Simulation summary

r2SCAN molecular dynamics predicts that one impact of a neutral 25 eV Ne atom on uncovered Mo(110) substrate (incident along the normal, aimed at a point 0.1 Å from the highest Mo atom, on a line that passes 0.10 Å from Mo at the top and 1.47 Å from Mo 2.1 Å below the top, slab at 0 K) (remark: not checked against measurements; one trajectory, not a mean) has a number of the slab's bonds left broken of 0.00.
r2SCAN molecular dynamics predicts that one impact of a neutral 25 eV Ar atom on Ge(100)-(2×1) with Cl-saturated dimers (1 Cl on each dimer Ge) (incident along the normal, on a line that passes 0.71 Å from Ge 2.6 Å below the top and 1.29 Å from Ge 4.0 Å below the top, slab at 0 K) (remark: not checked against measurements; one trajectory, not a mean) has a number of the slab's bonds left broken (between the atoms that remain, after relaxing) of 4 and a number of new bonds in the slab (between the atoms that remain, after relaxing) of 4.
r2SCAN molecular dynamics gives one impact of a neutral 50 eV Ar atom on Si(100)-(2×1) with F-saturated dimers (1 F on each dimer Si) (incident at 55° from the normal, on a line that passes 1.84 Å from F 1.5 Å above the top and 1.23 Å from F 1.5 Å above the top, slab at 0 K) (remark: not checked against measurements; one trajectory, not a mean) a number of the slab's bonds left broken (between the atoms that remain, after relaxing) of 5 and a number of new bonds in the slab (between the atoms that remain, after relaxing) of 5.
r2SCAN molecular dynamics predicts that one impact of a neutral 25 eV Ar atom on initially bare TiN(100), after 5.6 exchanges per nm² of N for O (incident along the normal, on a line that passes 1.02 Å from O at the top and 1.35 Å from Ti 0.2 Å below the top, slab at 0 K) (remark: not checked against measurements; one trajectory, not a mean) has a number of the slab's bonds left broken (between the atoms that remain, after relaxing) of 7 and a number of new bonds in the slab (between the atoms that remain, after relaxing) of 3.